Formula, Symmetry, System, Method, Remark, Result, measured
vanadium nitride VN, P-6m2, "F bound to the V vacancy, F coordinated by 2 V and 4 N, vacancy formation energy included, F from HF releasing H2, removed V referenced to elemental V", RPBE on rescaled r2SCAN geometries, not checked against measurements, solution energy without ZPE correction 6.86 eV; solution energy with zero-point vibrational energy (ZPVE) evaluated at the r2SCAN level 6.85 eV, -
subsurface boron occupying an interstitial position in Ir(100), -, "1.7 × 10¹⁴ B atoms/cm², most stable position down to a depth of 2.15 Å", RPBE on rescaled rev-vdW-DF2 geometries, "the same calculation in rev-vdW-DF2 missed its lab check on pure metals; the real surface reconstructs, unlike this one; a host atom moved far off its site", "energy change on absorbing one boron atom from BH3 gas, leaving 3/2 H2 in the gas phase (negative if energy is released) -0.36 eV; energy relative to adsorbed B 1.86 eV", -
ordered Mg0.5Zn0.5O, Pmc21, "Ag interstitial, alloy with ordered site occupancies", HSE06, -, "r_min(Ag–O), charge state q = +2 1.98 angstrom; r_min(Ag–O), charge state q = +1 2.13 angstrom", -
"monoclinic Hf0.25Zr0.75O2, space group P21/c, doped with gadolinium (6.25% of cation sites) and containing 1.56% compensating oxygen vacancies", -, "σ = 0, single SQS configuration, Zr23Hf7Gd2O63", r2SCAN+rVV10, -, Born effective charge Z* of Gd (average) 3.97 e; Born effective charge Z* of Zr (average) 5.26 e; Born effective charge Z* of Hf (average) 5.13 e; Born effective charge Z* of O (average) -2.62 e, -
Co (30-31), P63/mmc, "miscut from (10-10), no reconstruction, short first interlayer spacing on the terrace, lowest-energy step-edge termination (PBEsol), minimum coordination number 8 at Co", LDA on rescaled PBEsol geometries, not checked against measurements, γ_surf 3.09 J/m², "Co (Fm-3m): mean surface energy = 2.282 J/m² (high temperature, near melting point)"
a-In–Ga–Zn–O with cation ratio In:Ga:Zn = 2:3:1, -, "O atom (bonded to 1 In and 2 Ga at 1.85 to 2.16 Å), sample 7, generated by quenching, no defect introduced", r²SCAN, such values missed their lab check; a learned potential made the glass, C_Q(¹⁷O) 5.42 MHz; electric field gradient asymmetry parameter 0.21, -
wurtzite ZnS with Cd on 50% of the cation sites, -, "stress-free, one quasi-random Zn24Cd24S48 cell, uniform polarization reversal through the layered hexagonal structure", r2SCAN+rVV10, -, mean distance moved by the anions relative to the cations 1.614 angstrom; effective charge per anion over the polarization reversal path -1.98 e, -
clean amorphous Al2O3 surface, -, "O atom (bonded to H and C, and to Al of the surface) of intact adsorbed acetylacetone (enol), surface coverage 0.90 nm⁻²", r2SCAN on r2SCAN+rVV10 geometries, "one small patch, and a learned potential made the glass; at best metastable, as a reacted form is lower", ground-state partial charge on O from Bader analysis -1.22 e; Bader charge of O with the core hole (hole charge included) -0.95 e; extra electrons in the adsorbate's Bader volumes with the core hole relative to the ground state (overestimate of charge transfer) 0.15, -
"α-AlF3(01-12), six-coordinated site", -, "top Al atom (originally bonded to 6 F) carrying 3 hfac (the surface has 3 F fewer), 1.92 nm² supercell", r2SCAN+rVV10, a state may be metastable, Bader charge on Al 2.64 e; overall QTAIM (Bader) charge of the ligands -2.61 e; Al atom outward displacement 1.63 angstrom; shortest bond distance from the Al atom to the surface 1.74 angstrom; number of unbroken bonds between the Al atom and the surface 2, -
Lu2Ni2Al intermetallic, Immm, -, RPBE, not checked against measurements, "ballistic-limit conductance per cross-sectional area, current crossing the (001) plane 0.528 ×10¹⁵ S/m²; ballistic-limit conductance per cross-sectional area, current crossing the (100) plane 0.676 ×10¹⁵ S/m²; ballistic-limit conductance per cross-sectional area, current crossing the (010) plane 0.375 ×10¹⁵ S/m²; ballistic-limit conductance per cross-sectional area, current crossing the (110) plane 0.601 ×10¹⁵ S/m²; ballistic-limit conductance per cross-sectional area, current crossing the (101) plane 0.688 ×10¹⁵ S/m²; ballistic-limit conductance per cross-sectional area, current crossing the (011) plane 0.426 ×10¹⁵ S/m²", -
4H-SiC, P63mc, "P on C's site next to interstitial O, 4H polytype, charge 0, spin 1/2, on the quasi-cubic site of C, about C1 symmetry, nucleus: O with 1 P at 1.56 Å and 1 Si at 1.62 Å, part of the defect, 1.62 Å from the atom with the most spin", r2SCAN on HSE06 geometries, this charge is never the stable one; probably depends on the cell's size; sensitive to the k-mesh, quadrupolar coupling constant χ of oxygen-17 -5.34 MHz; spin density integrated over the atom's Voronoi cell 0.016 electrons, -
tungsten oxide WO3, P21/c, W-site Mn, r2SCAN with HSE06 band edges, a further charge may be stable; this method missed its lab check, maximum stable charge state 1 e, -